r2SCANh run on Pb16HfTi7O32 (space group Cm) (remark: with spin-orbit coupling) finished: formation energy ΔEcp relative to the most competing phases = 136 meV atom⁻¹
r²SCAN run on PdBi (space group Cmc21) (remark: with spin-orbit coupling) finished: formation energy ΔEcp relative to the most competing phases = 52 meV atom⁻¹
r²SCAN run on Sc4Sr3O9 (space group R3) finished: formation energy ΔEcp relative to the most competing phases = 27 meV atom⁻¹, cohesive energy per atom = 6.47 eV/atom
r²SCAN run on rock-salt TiC (space group Fm-3m) finished: formation energy ΔEcp relative to the most competing phases = -48 meV atom⁻¹, total DOS at the Fermi energy = 0.12 per eV per atom